Relaxed structures from a DFT study of the etch step (*N)SiF3 + CH3F(g) → *N(CH3) + SiF4(g) (CH3F breaking the last Si-N back bond; once the site has reacted with 2 HF) on amorphous Si3N4 with 4.3 F and 4.3 NH per nm²

They can include metastable forms, forms that only their symmetry keeps from distorting, and reference structures, such as a clean host or a free molecule. Many lattices were held, and may come from another functional. Learned potentials proposed many of the starting structures, and made any amorphous part.

A slab (1 C, 8 F, 23 H, 41 N and 31 Si atoms), relaxed in r2SCAN+rVV10 with the first 39 atoms held:
104
Lattice="10.7284 0 0 0.5929 10.8538 0 0 0 25" pbc="T T F"
H 2.188 4.547 6
H 5.754 2.33 6.18
H 10.494 4.261 6.169
H 3.997 7.335 6.398
H 6.981 8.052 6.418
H 3.483 2.948 6.589
H 6.258 10.457 6.727
H 5.228 4.859 6.786
Si 1.007 4.577 6.898
H 1.956 8.568 7.009
H 10.335 1.802 7.179
N 3.734 6.919 7.282
Si 5.192 1.868 7.478
N 3.711 2.662 7.536
N 8.811 6.255 7.483
H 2.967 10.382 7.474
N 5.474 0.144 7.553
H 8.732 0.884 7.606
H 11.187 8.916 7.608
N 0.959 6.191 7.706
Si 7.428 7.49 7.714
N 8.138 0.096 7.828
Si 4.791 5.75 7.882
Si 2.231 7.385 7.867
N 10.335 8.554 8.019
N 1.193 3.546 8.275
Si 10.277 6.88 8.401
N 3.258 10.443 8.433
Si 10.619 2.415 8.501
N 6.178 6.616 8.522
Si 6.697 0.455 8.707
N 6.376 2.136 8.839
Si 2.889 3.427 8.774
Si 9.291 9.658 8.783
Si 8.696 4.95 8.914
N 7.897 8.588 8.904
N 9.094 3.269 8.985
N 3.942 4.813 9.137
N 2.371 7.853 9.543
N 0.532 1.145 9.593
Si 3.492 9.259 9.638
Si 2.249 0.787 9.654
Si 7.466 3.048 9.806
N 9.793 5.972 9.787
N 7.274 4.746 9.865
N 3.047 2.276 10.026
N 4.994 8.628 9.996
Si 6.658 8.916 10.049
Si 6.444 6.198 10.2
N 9.67 10.435 10.318
N 7.119 10.537 10.346
Si 3.945 5.077 10.826
Si 10.495 0.286 10.927
N 3.418 10.549 10.863
N 7.118 7.555 11.045
Si 1.972 7.06 11.091
N 5.04 6.27 11.232
N 2.307 5.339 11.276
N 7.686 2.527 11.426
Si 10.03 5.798 11.447
Si 8.442 10.334 11.533
Si 3.672 2.451 11.629
N 4.713 3.772 11.58
Si 4.713 7.911 11.593
N 11.111 7.11 11.716
N 10.482 4.142 11.791
N 0.99 9.798 11.782
N 3.06 7.959 12.121
N 4.745 1.254 12.224
N 10.142 1.398 12.18
Si 9.303 2.863 12.2
Si 4.488 10.628 12.249
Si 1.405 4.248 12.321
N 8.972 8.878 12.435
Si 6.441 1.763 12.493
H 5.066 4.068 12.486
N 8.739 6.042 12.548
Si 7.937 7.52 12.511
Si 10.665 8.599 12.49
N 5.442 9.203 12.49
N 2.288 2.8 12.605
N 7.352 0.399 12.885
Si 2.204 9.283 12.901
H 10.532 1.134 13.078
H 8.708 5.439 13.36
H 5.637 9.091 13.481
N 3.291 10.453 13.541
H 2.474 2.737 13.604
F 6.27 2.765 13.724
F 8.927 3.194 13.719
F 1.346 4.928 13.778
F 7.048 7.533 13.848
H 7.893 10.758 13.764
N 0.935 8.688 13.929
H 1.06 7.884 14.532
Si 2.412 0.354 15
F 0.957 0.972 15.079
F 3.398 1.566 15.224
F 6.041 10.188 15.222
H 5.491 8.428 16.07
C 6.107 9.295 16.309
F 3.142 10.259 16.252
H 7.149 9.004 16.44
H 5.722 9.811 17.187

A slab (1 C, 8 F, 23 H, 41 N and 31 Si atoms), relaxed in r2SCAN+rVV10 with the first 39 atoms held:
104
Lattice="10.7284 0 0 0.5929 10.8538 0 0 0 25" pbc="T T F"
H 2.188 4.547 6
H 5.754 2.33 6.18
H 10.494 4.261 6.169
H 3.997 7.335 6.398
H 6.981 8.052 6.418
H 3.483 2.948 6.589
H 6.258 10.457 6.727
H 5.228 4.859 6.786
Si 1.007 4.577 6.898
H 1.956 8.568 7.009
H 10.335 1.802 7.179
N 3.734 6.919 7.282
Si 5.192 1.868 7.478
N 3.711 2.662 7.536
N 8.811 6.255 7.483
H 2.967 10.382 7.474
N 5.474 0.144 7.553
H 8.732 0.884 7.606
H 11.187 8.916 7.608
N 0.959 6.191 7.706
Si 7.428 7.49 7.714
N 8.138 0.096 7.828
Si 4.791 5.75 7.882
Si 2.231 7.385 7.867
N 10.335 8.554 8.019
N 1.193 3.546 8.275
Si 10.277 6.88 8.401
N 3.258 10.443 8.433
Si 10.619 2.415 8.501
N 6.178 6.616 8.522
Si 6.697 0.455 8.707
N 6.376 2.136 8.839
Si 2.889 3.427 8.774
Si 9.291 9.658 8.783
Si 8.696 4.95 8.914
N 7.897 8.588 8.904
N 9.094 3.269 8.985
N 3.942 4.813 9.137
N 2.371 7.853 9.543
N 0.53 1.137 9.594
Si 3.484 9.26 9.643
Si 2.244 0.786 9.66
Si 7.462 3.051 9.8
N 9.79 5.969 9.782
N 7.272 4.746 9.856
N 3.039 2.274 10.025
N 4.99 8.628 9.965
Si 6.657 8.922 10.053
Si 6.45 6.197 10.193
N 9.687 10.397 10.322
N 7.135 10.541 10.348
Si 3.95 5.075 10.824
Si 10.488 0.284 10.934
N 3.4 10.555 10.899
N 7.122 7.552 11.041
Si 1.982 7.058 11.087
N 5.046 6.268 11.223
N 2.314 5.34 11.268
N 7.668 2.55 11.421
Si 10.042 5.798 11.437
Si 8.451 10.31 11.536
Si 3.68 2.452 11.617
N 4.721 3.771 11.576
Si 4.722 7.908 11.562
N 11.116 7.117 11.681
N 10.491 4.142 11.778
N 0.995 9.83 11.855
N 10.082 1.406 12.149
N 3.075 7.965 12.112
N 4.75 1.245 12.184
Si 9.285 2.883 12.179
Si 1.407 4.252 12.314
Si 4.504 10.619 12.265
N 8.987 8.863 12.441
N 5.49 9.219 12.404
Si 6.436 1.753 12.474
H 5.079 4.064 12.482
N 8.753 6.032 12.544
Si 7.952 7.507 12.503
Si 10.675 8.58 12.502
N 2.312 2.809 12.622
N 7.282 0.341 12.875
H 10.565 1.198 13.02
Si 2.194 9.251 12.952
H 5.92 9.109 13.312
H 8.742 5.443 13.368
H 2.614 2.93 13.591
F 6.282 2.728 13.725
F 8.911 3.213 13.697
F 1.354 4.969 13.748
N 3.394 10.301 13.738
H 7.717 0.194 13.775
F 7.033 7.535 13.82
N 0.944 8.57 13.932
F 0.675 0.621 14.408
H 4.35 8.442 14.362
H 1.07 7.718 14.465
C 4.039 9.396 14.785
F 3.657 1.47 14.857
Si 2.118 1.001 15.038
H 4.899 9.902 15.227
F 1.637 2.497 15.399
H 3.314 9.196 15.571
F 2.11 0.222 16.413

A slab (1 C, 8 F, 23 H, 41 N and 31 Si atoms), relaxed in r2SCAN+rVV10 with the first 39 atoms held:
104
Lattice="10.7284 0 0 0.5929 10.8538 0 0 0 25" pbc="T T F"
H 2.188 4.547 6
H 5.754 2.33 6.18
H 10.494 4.261 6.169
H 3.997 7.335 6.398
H 6.981 8.052 6.418
H 3.483 2.948 6.589
H 6.258 10.457 6.727
H 5.228 4.859 6.786
Si 1.007 4.577 6.898
H 1.956 8.568 7.009
H 10.335 1.802 7.179
N 3.734 6.919 7.282
Si 5.192 1.868 7.478
N 3.711 2.662 7.536
N 8.811 6.255 7.483
H 2.967 10.382 7.474
N 5.474 0.144 7.553
H 8.732 0.884 7.606
H 11.187 8.916 7.608
N 0.959 6.191 7.706
Si 7.428 7.49 7.714
N 8.138 0.096 7.828
Si 4.791 5.75 7.882
Si 2.231 7.385 7.867
N 10.335 8.554 8.019
N 1.193 3.546 8.275
Si 10.277 6.88 8.401
N 3.258 10.443 8.433
Si 10.619 2.415 8.501
N 6.178 6.616 8.522
Si 6.697 0.455 8.707
N 6.376 2.136 8.839
Si 2.889 3.427 8.774
Si 9.291 9.658 8.783
Si 8.696 4.95 8.914
N 7.897 8.588 8.904
N 9.094 3.269 8.985
N 3.942 4.813 9.137
N 2.371 7.853 9.543
Si 2.263 0.79 9.648
N 0.541 1.164 9.605
Si 3.486 9.259 9.641
Si 7.465 3.05 9.801
N 9.792 5.973 9.789
N 7.269 4.747 9.859
N 3.096 2.254 9.996
N 4.991 8.636 10.008
Si 6.655 8.91 10.047
Si 6.438 6.199 10.202
N 7.116 10.532 10.344
N 9.668 10.453 10.312
Si 3.932 5.088 10.828
Si 10.5 0.298 10.921
N 3.408 10.547 10.863
N 7.12 7.553 11.043
Si 1.968 7.075 11.106
N 5.031 6.279 11.229
N 2.299 5.35 11.286
N 7.683 2.545 11.426
Si 10.023 5.806 11.452
Si 8.437 10.33 11.518
Si 3.659 2.444 11.631
N 4.658 3.79 11.626
Si 4.697 7.92 11.605
N 11.104 7.116 11.724
N 10.473 4.15 11.801
N 0.975 9.802 11.765
N 3.046 7.983 12.13
N 4.764 1.253 12.2
N 10.198 1.429 12.188
Si 9.304 2.878 12.196
Si 4.483 10.638 12.245
Si 1.406 4.256 12.329
N 8.967 8.884 12.429
Si 6.444 1.775 12.483
H 4.986 4.084 12.542
Si 7.93 7.526 12.512
Si 10.664 8.608 12.49
N 5.446 9.207 12.51
N 2.265 2.803 12.575
N 8.728 6.045 12.55
N 7.387 0.42 12.873
H 1.695 2.032 12.915
Si 2.197 9.349 12.909
H 10.126 0.955 13.084
H 8.735 5.476 13.387
H 5.596 9.052 13.503
N 3.264 10.557 13.487
F 6.268 2.751 13.735
F 8.904 3.171 13.719
F 1.306 4.971 13.774
F 7.043 7.546 13.848
H 7.954 10.774 13.75
N 0.924 8.738 13.93
H 1.047 7.96 14.567
C 3.535 10.802 14.906
H 3.267 0.985 15.044
F 0.561 2.396 15.05
H 4.316 10.146 15.318
H 2.628 10.649 15.496
F 10.46 4.619 16.061
Si 0.721 3.424 16.22
F 2.197 3.922 16.295
F 0.384 2.679 17.555

A slab (1 C, 8 F, 23 H, 41 N and 31 Si atoms), relaxed in r2SCAN+rVV10 with the first 39 atoms held:
104
Lattice="10.7284 0 0 0.5929 10.8538 0 0 0 25" pbc="T T F"
H 2.188 4.547 6
H 5.754 2.33 6.18
H 10.494 4.261 6.169
H 3.997 7.335 6.398
H 6.981 8.052 6.418
H 3.483 2.948 6.589
H 6.258 10.457 6.727
H 5.228 4.859 6.786
Si 1.007 4.577 6.898
H 1.956 8.568 7.009
H 10.335 1.802 7.179
N 3.734 6.919 7.282
Si 5.192 1.868 7.478
N 3.711 2.662 7.536
N 8.811 6.255 7.483
H 2.967 10.382 7.474
N 5.474 0.144 7.553
H 8.732 0.884 7.606
H 11.187 8.916 7.608
N 0.959 6.191 7.706
Si 7.428 7.49 7.714
N 8.138 0.096 7.828
Si 4.791 5.75 7.882
Si 2.231 7.385 7.867
N 10.335 8.554 8.019
N 1.193 3.546 8.275
Si 10.277 6.88 8.401
N 3.258 10.443 8.433
Si 10.619 2.415 8.501
N 6.178 6.616 8.522
Si 6.697 0.455 8.707
N 6.376 2.136 8.839
Si 2.889 3.427 8.774
Si 9.291 9.658 8.783
Si 8.696 4.95 8.914
N 7.897 8.588 8.904
N 9.094 3.269 8.985
N 3.942 4.813 9.137
N 2.371 7.853 9.543
N 0.534 1.153 9.602
Si 3.489 9.259 9.64
Si 2.254 0.792 9.653
Si 7.464 3.049 9.804
N 9.792 5.973 9.786
N 7.271 4.746 9.861
N 3.067 2.27 10.016
N 4.993 8.632 10.003
Si 6.659 8.911 10.05
Si 6.443 6.198 10.201
N 9.677 10.431 10.319
N 7.12 10.534 10.348
Si 3.943 5.077 10.827
Si 10.506 0.285 10.932
N 3.416 10.551 10.861
N 7.124 7.55 11.042
Si 1.97 7.065 11.097
N 5.037 6.272 11.234
N 2.306 5.339 11.285
N 7.683 2.534 11.425
Si 10.026 5.8 11.446
Si 8.444 10.329 11.528
Si 3.668 2.447 11.633
N 4.707 3.77 11.582
Si 4.704 7.913 11.599
N 11.108 7.111 11.717
N 10.476 4.143 11.783
N 0.993 9.799 11.796
N 3.052 7.97 12.123
N 4.747 1.25 12.229
N 10.169 1.41 12.182
Si 9.308 2.867 12.193
Si 4.494 10.619 12.232
Si 1.4 4.245 12.323
N 8.97 8.877 12.436
Si 6.445 1.767 12.489
H 5.047 4.067 12.492
N 8.734 6.039 12.545
Si 7.933 7.519 12.513
Si 10.665 8.598 12.496
N 5.453 9.198 12.499
N 2.278 2.802 12.58
N 7.373 0.41 12.882
Si 2.203 9.297 12.936
H 10.248 0.993 13.103
H 8.732 5.459 13.375
H 2.219 2.454 13.531
H 5.561 9.036 13.499
N 3.305 10.47 13.54
F 6.268 2.764 13.725
F 8.929 3.172 13.718
F 1.308 4.929 13.778
F 7.044 7.519 13.845
H 7.92 10.763 13.759
N 0.921 8.705 13.939
H 3.396 6.124 14.376
H 1.022 7.961 14.618
H 5.132 6.037 14.856
F 4.262 7.865 14.955
Si 3.009 0.052 15.126
C 4.155 6.469 15.08
F 2.662 1.579 15.368
F 5.141 10.771 15.455
H 3.86 6.246 16.106
F 2.779 10.094 16.184

A slab (1 C, 8 F, 23 H, 41 N and 31 Si atoms), relaxed in r2SCAN+rVV10 with the first 39 atoms held:
104
Lattice="10.7284 0 0 0.5929 10.8538 0 0 0 25" pbc="T T F"
H 2.188 4.547 6
H 5.754 2.33 6.18
H 10.494 4.261 6.169
H 3.997 7.335 6.398
H 6.981 8.052 6.418
H 3.483 2.948 6.589
H 6.258 10.457 6.727
H 5.228 4.859 6.786
Si 1.007 4.577 6.898
H 1.956 8.568 7.009
H 10.335 1.802 7.179
N 3.734 6.919 7.282
Si 5.192 1.868 7.478
N 3.711 2.662 7.536
N 8.811 6.255 7.483
H 2.967 10.382 7.474
N 5.474 0.144 7.553
H 8.732 0.884 7.606
H 11.187 8.916 7.608
N 0.959 6.191 7.706
Si 7.428 7.49 7.714
N 8.138 0.096 7.828
Si 4.791 5.75 7.882
Si 2.231 7.385 7.867
N 10.335 8.554 8.019
N 1.193 3.546 8.275
Si 10.277 6.88 8.401
N 3.258 10.443 8.433
Si 10.619 2.415 8.501
N 6.178 6.616 8.522
Si 6.697 0.455 8.707
N 6.376 2.136 8.839
Si 2.889 3.427 8.774
Si 9.291 9.658 8.783
Si 8.696 4.95 8.914
N 7.897 8.588 8.904
N 9.094 3.269 8.985
N 3.942 4.813 9.137
N 2.371 7.853 9.543
N 0.533 1.148 9.595
Si 3.49 9.261 9.642
Si 2.251 0.788 9.656
Si 7.465 3.049 9.806
N 9.792 5.972 9.786
N 7.272 4.746 9.863
N 3.05 2.275 10.024
N 4.993 8.633 10.004
Si 6.658 8.914 10.047
Si 6.442 6.198 10.201
N 9.674 10.438 10.314
N 7.12 10.535 10.344
Si 3.944 5.077 10.826
Si 10.501 0.286 10.927
N 3.417 10.55 10.867
N 7.113 7.555 11.046
Si 1.971 7.06 11.092
N 5.037 6.271 11.231
N 2.305 5.338 11.272
N 7.688 2.528 11.428
Si 10.028 5.797 11.446
Si 8.446 10.335 11.524
Si 3.675 2.451 11.627
N 4.717 3.772 11.577
Si 4.713 7.913 11.599
N 11.11 7.108 11.716
N 10.481 4.141 11.787
N 0.987 9.794 11.78
N 3.058 7.961 12.122
N 4.746 1.252 12.224
N 10.159 1.403 12.178
Si 9.308 2.862 12.2
Si 1.404 4.247 12.318
Si 4.484 10.629 12.259
N 8.969 8.876 12.427
Si 6.444 1.758 12.488
H 5.065 4.07 12.484
N 8.734 6.039 12.542
Si 7.933 7.519 12.511
Si 10.661 8.597 12.489
N 5.435 9.202 12.512
N 2.291 2.803 12.6
N 7.374 0.406 12.883
Si 2.199 9.283 12.903
H 10.422 1.07 13.1
H 8.717 5.45 13.365
H 5.598 9.064 13.506
N 3.279 10.46 13.544
H 2.465 2.728 13.599
F 6.27 2.753 13.73
F 8.93 3.183 13.721
H 7.823 10.708 13.718
F 1.339 4.927 13.775
F 7.046 7.527 13.845
N 0.928 8.694 13.929
H 1.045 7.904 14.553
Si 2.389 0.362 14.999
F 0.913 0.924 15.095
F 6.052 10.543 15.14
F 3.328 1.623 15.193
H 6.048 1.451 15.954
C 5.922 0.412 16.259
F 3.183 10.304 16.267
H 7.463 10.826 16.569
H 5.174 0.321 17.045

A slab (1 C, 8 F, 23 H, 41 N and 31 Si atoms), relaxed in r2SCAN+rVV10 with the first 39 atoms held:
104
Lattice="10.7284 0 0 0.5929 10.8538 0 0 0 25" pbc="T T F"
H 2.188 4.547 6
H 5.754 2.33 6.18
H 10.494 4.261 6.169
H 3.997 7.335 6.398
H 6.981 8.052 6.418
H 3.483 2.948 6.589
H 6.258 10.457 6.727
H 5.228 4.859 6.786
Si 1.007 4.577 6.898
H 1.956 8.568 7.009
H 10.335 1.802 7.179
N 3.734 6.919 7.282
Si 5.192 1.868 7.478
N 3.711 2.662 7.536
N 8.811 6.255 7.483
H 2.967 10.382 7.474
N 5.474 0.144 7.553
H 8.732 0.884 7.606
H 11.187 8.916 7.608
N 0.959 6.191 7.706
Si 7.428 7.49 7.714
N 8.138 0.096 7.828
Si 4.791 5.75 7.882
Si 2.231 7.385 7.867
N 10.335 8.554 8.019
N 1.193 3.546 8.275
Si 10.277 6.88 8.401
N 3.258 10.443 8.433
Si 10.619 2.415 8.501
N 6.178 6.616 8.522
Si 6.697 0.455 8.707
N 6.376 2.136 8.839
Si 2.889 3.427 8.774
Si 9.291 9.658 8.783
Si 8.696 4.95 8.914
N 7.897 8.588 8.904
N 9.094 3.269 8.985
N 3.942 4.813 9.137
N 2.371 7.853 9.543
N 0.535 1.154 9.603
Si 3.489 9.259 9.64
Si 2.255 0.792 9.652
Si 7.465 3.049 9.804
N 9.792 5.973 9.786
N 7.271 4.746 9.861
N 3.068 2.271 10.015
N 4.993 8.633 10.004
Si 6.659 8.911 10.05
Si 6.443 6.198 10.201
N 9.678 10.433 10.319
N 7.12 10.534 10.347
Si 3.944 5.077 10.827
Si 10.507 0.286 10.933
N 3.416 10.551 10.861
N 7.124 7.55 11.041
Si 1.971 7.065 11.097
N 5.037 6.272 11.234
N 2.308 5.34 11.288
N 7.684 2.534 11.426
Si 10.026 5.799 11.446
Si 8.445 10.33 11.527
Si 3.669 2.447 11.633
N 4.708 3.771 11.582
Si 4.704 7.913 11.599
N 11.108 7.11 11.716
N 10.477 4.143 11.782
N 0.994 9.8 11.796
N 3.052 7.971 12.123
N 4.748 1.25 12.229
N 10.173 1.412 12.183
Si 9.309 2.868 12.195
Si 4.494 10.619 12.231
Si 1.4 4.244 12.325
N 8.97 8.878 12.435
Si 6.446 1.767 12.489
H 5.051 4.067 12.491
N 8.734 6.039 12.545
Si 7.934 7.52 12.512
Si 10.665 8.598 12.496
N 5.453 9.197 12.501
N 2.28 2.803 12.58
N 7.375 0.411 12.883
Si 2.203 9.297 12.937
H 10.233 0.986 13.102
H 8.734 5.461 13.376
H 2.219 2.45 13.529
H 5.559 9.034 13.5
N 3.307 10.469 13.541
F 6.266 2.766 13.724
F 8.928 3.173 13.718
F 1.304 4.928 13.78
F 7.046 7.522 13.845
H 7.906 10.755 13.754
N 0.92 8.705 13.938
H 3.515 6.055 14.201
H 1.024 7.959 14.614
H 5.194 5.997 14.857
C 4.184 6.383 14.999
F 4.247 7.786 14.959
Si 3.023 0.048 15.125
F 2.697 1.58 15.368
F 5.155 10.746 15.448
H 3.789 6.091 15.973
F 2.787 10.098 16.185

A slab (1 C, 4 F, 23 H, 41 N and 30 Si atoms), relaxed in r2SCAN+rVV10 with the first 39 atoms held:
99
Lattice="10.7284 0 0 0.5929 10.8538 0 0 0 25" pbc="T T F"
H 2.188 4.547 6
H 5.754 2.33 6.18
H 10.494 4.261 6.169
H 3.997 7.335 6.398
H 6.981 8.052 6.418
H 3.483 2.948 6.589
H 6.258 10.457 6.727
H 5.228 4.859 6.786
Si 1.007 4.577 6.898
H 1.956 8.568 7.009
H 10.335 1.802 7.179
N 3.734 6.919 7.282
Si 5.192 1.868 7.478
N 3.711 2.662 7.536
N 8.811 6.255 7.483
H 2.967 10.382 7.474
N 5.474 0.144 7.553
H 8.732 0.884 7.606
H 11.187 8.916 7.608
N 0.959 6.191 7.706
Si 7.428 7.49 7.714
N 8.138 0.096 7.828
Si 4.791 5.75 7.882
Si 2.231 7.385 7.867
N 10.335 8.554 8.019
N 1.193 3.546 8.275
Si 10.277 6.88 8.401
N 3.258 10.443 8.433
Si 10.619 2.415 8.501
N 6.178 6.616 8.522
Si 6.697 0.455 8.707
N 6.376 2.136 8.839
Si 2.889 3.427 8.774
Si 9.291 9.658 8.783
Si 8.696 4.95 8.914
N 7.897 8.588 8.904
N 9.094 3.269 8.985
N 3.942 4.813 9.137
N 2.371 7.853 9.543
Si 2.264 0.791 9.648
N 0.541 1.164 9.606
Si 3.484 9.259 9.641
Si 7.465 3.05 9.802
N 9.791 5.972 9.787
N 7.269 4.746 9.86
N 3.094 2.255 10
N 4.99 8.637 10.008
Si 6.654 8.909 10.046
Si 6.438 6.198 10.202
N 7.114 10.532 10.343
N 9.667 10.454 10.313
Si 3.929 5.088 10.828
Si 10.501 0.298 10.919
N 3.406 10.547 10.864
N 7.118 7.552 11.042
Si 1.967 7.073 11.103
N 5.031 6.278 11.229
N 2.297 5.351 11.281
N 7.683 2.545 11.428
Si 10.024 5.804 11.45
Si 8.435 10.331 11.516
Si 3.65 2.445 11.639
N 4.649 3.79 11.633
Si 4.697 7.919 11.603
N 11.102 7.117 11.717
N 10.474 4.15 11.801
N 0.975 9.803 11.766
N 3.045 7.981 12.128
N 4.76 1.254 12.204
N 10.202 1.428 12.191
Si 9.308 2.88 12.196
Si 4.482 10.636 12.246
Si 1.405 4.268 12.342
N 8.966 8.885 12.428
Si 6.442 1.777 12.483
H 4.977 4.086 12.548
N 8.729 6.045 12.547
Si 7.93 7.526 12.511
Si 10.663 8.606 12.487
N 5.447 9.205 12.508
N 2.254 2.804 12.583
N 7.389 0.424 12.874
H 1.66 2.03 12.871
Si 2.197 9.343 12.908
H 10.061 0.93 13.067
H 8.73 5.47 13.38
H 5.594 9.048 13.502
N 3.267 10.544 13.491
F 6.268 2.755 13.735
F 8.92 3.158 13.724
H 7.923 10.759 13.739
F 1.309 5.005 13.766
F 7.05 7.543 13.852
N 0.923 8.729 13.927
H 1.048 7.942 14.553
C 3.566 10.739 14.914
H 3.241 0.931 15.093
H 4.395 10.111 15.271
H 2.689 10.505 15.522

A slab (1 C, 4 F, 23 H, 41 N and 30 Si atoms), relaxed in r2SCAN+rVV10 with the first 39 atoms held:
99
Lattice="10.7284 0 0 0.5929 10.8538 0 0 0 25" pbc="T T F"
H 2.188 4.547 6
H 5.754 2.33 6.18
H 10.494 4.26 6.169
H 3.997 7.335 6.398
H 6.981 8.052 6.418
H 3.483 2.948 6.589
H 6.258 10.457 6.727
H 5.228 4.858 6.786
Si 1.007 4.578 6.898
H 1.956 8.568 7.009
H 10.335 1.802 7.178
N 3.734 6.919 7.282
Si 5.192 1.868 7.478
N 3.711 2.662 7.536
N 8.811 6.255 7.483
H 2.967 10.382 7.474
N 5.474 0.144 7.553
H 8.732 0.884 7.606
H 11.187 8.916 7.608
N 0.959 6.191 7.706
Si 7.428 7.49 7.714
N 8.138 0.096 7.828
Si 4.791 5.75 7.882
Si 2.231 7.385 7.867
N 10.335 8.554 8.019
N 1.193 3.546 8.276
Si 10.277 6.88 8.401
N 3.258 10.443 8.433
Si 10.619 2.415 8.501
N 6.178 6.616 8.522
Si 6.696 0.455 8.708
N 6.376 2.136 8.84
Si 2.89 3.427 8.774
Si 9.291 9.658 8.783
Si 8.696 4.95 8.914
N 7.897 8.588 8.904
N 9.094 3.269 8.985
N 3.942 4.813 9.137
N 2.371 7.853 9.543
Si 2.264 0.791 9.648
N 0.542 1.164 9.605
Si 3.485 9.259 9.641
Si 7.465 3.05 9.802
N 9.791 5.972 9.787
N 7.268 4.746 9.859
N 3.095 2.255 10
N 4.99 8.636 10.007
Si 6.655 8.909 10.046
Si 6.438 6.198 10.202
N 7.115 10.531 10.344
N 9.667 10.454 10.312
Si 3.928 5.089 10.828
Si 10.501 0.298 10.918
N 3.408 10.547 10.863
N 7.119 7.552 11.043
Si 1.966 7.074 11.103
N 5.03 6.278 11.229
N 2.296 5.352 11.279
N 7.684 2.545 11.428
Si 10.024 5.804 11.45
Si 8.435 10.33 11.517
Si 3.649 2.446 11.64
N 4.646 3.793 11.637
Si 4.696 7.919 11.603
N 11.102 7.117 11.718
N 10.474 4.15 11.801
N 0.976 9.801 11.761
N 3.045 7.982 12.127
N 4.76 1.255 12.202
N 10.203 1.428 12.191
Si 9.308 2.879 12.197
Si 4.484 10.637 12.243
Si 1.405 4.268 12.342
N 8.966 8.885 12.427
Si 6.442 1.777 12.482
N 8.729 6.045 12.547
Si 7.931 7.525 12.511
Si 10.664 8.607 12.486
N 5.447 9.205 12.508
N 2.25 2.803 12.582
H 4.975 4.089 12.551
N 7.387 0.423 12.873
H 1.647 2.028 12.852
Si 2.197 9.347 12.905
H 10.075 0.935 13.071
H 8.731 5.47 13.381
H 5.593 9.049 13.502
N 3.266 10.551 13.485
F 6.267 2.753 13.734
F 8.92 3.156 13.725
H 7.935 10.766 13.743
F 1.31 5.007 13.765
F 7.051 7.543 13.853
N 0.923 8.736 13.925
H 1.046 7.957 14.56
C 3.554 10.764 14.905
H 3.3 0.939 15.061
H 4.33 10.089 15.296
H 2.653 10.61 15.503

A slab (1 C, 4 F, 23 H, 41 N and 30 Si atoms), relaxed in r2SCAN+rVV10 with the first 39 atoms held:
99
Lattice="10.7284 0 0 0.5929 10.8538 0 0 0 25" pbc="T T F"
H 2.188 4.547 6
H 5.754 2.33 6.18
H 10.494 4.261 6.169
H 3.997 7.335 6.398
H 6.981 8.052 6.418
H 3.483 2.948 6.589
H 6.258 10.457 6.727
H 5.228 4.859 6.786
Si 1.007 4.577 6.898
H 1.956 8.568 7.009
H 10.335 1.802 7.179
N 3.734 6.919 7.282
Si 5.192 1.868 7.478
N 3.711 2.662 7.536
N 8.811 6.255 7.483
H 2.967 10.382 7.474
N 5.474 0.144 7.553
H 8.732 0.884 7.606
H 11.187 8.916 7.608
N 0.959 6.191 7.706
Si 7.428 7.49 7.714
N 8.138 0.096 7.828
Si 4.791 5.75 7.882
Si 2.231 7.385 7.867
N 10.335 8.554 8.019
N 1.193 3.546 8.275
Si 10.277 6.88 8.401
N 3.258 10.443 8.433
Si 10.619 2.415 8.501
N 6.178 6.616 8.522
Si 6.697 0.455 8.707
N 6.376 2.136 8.839
Si 2.889 3.427 8.774
Si 9.291 9.658 8.783
Si 8.696 4.95 8.914
N 7.897 8.588 8.904
N 9.094 3.269 8.985
N 3.942 4.813 9.137
N 2.371 7.853 9.543
Si 2.264 0.791 9.648
N 0.541 1.165 9.606
Si 3.485 9.259 9.641
Si 7.465 3.05 9.802
N 9.792 5.972 9.787
N 7.269 4.746 9.859
N 3.095 2.255 10
N 4.99 8.637 10.008
Si 6.655 8.909 10.046
Si 6.438 6.198 10.202
N 7.115 10.531 10.344
N 9.667 10.454 10.313
Si 3.928 5.089 10.828
Si 10.5 0.298 10.919
N 3.408 10.547 10.863
N 7.119 7.552 11.043
Si 1.966 7.074 11.104
N 5.03 6.279 11.229
N 2.296 5.352 11.28
N 7.684 2.545 11.427
Si 10.024 5.804 11.45
Si 8.436 10.33 11.517
Si 3.649 2.446 11.639
N 4.646 3.793 11.637
Si 4.696 7.92 11.603
N 11.101 7.118 11.719
N 10.474 4.151 11.8
N 0.975 9.802 11.763
N 3.045 7.983 12.128
N 4.76 1.255 12.202
N 10.202 1.428 12.192
Si 9.308 2.88 12.196
Si 4.483 10.637 12.244
Si 1.405 4.269 12.342
N 8.966 8.885 12.428
Si 6.442 1.777 12.482
N 8.729 6.045 12.548
Si 7.93 7.525 12.511
Si 10.663 8.607 12.487
N 5.447 9.206 12.509
N 2.251 2.804 12.582
H 4.974 4.089 12.551
N 7.388 0.423 12.873
H 1.649 2.029 12.854
Si 2.197 9.348 12.907
H 10.068 0.934 13.07
H 8.729 5.469 13.38
H 5.592 9.049 13.503
N 3.265 10.554 13.485
F 6.267 2.753 13.735
F 8.919 3.158 13.724
H 7.932 10.764 13.742
F 1.309 5.007 13.765
F 7.049 7.541 13.852
N 0.922 8.737 13.927
H 1.046 7.956 14.561
C 3.545 10.79 14.903
H 3.275 0.972 15.046
H 4.33 10.132 15.304
H 2.645 10.63 15.501
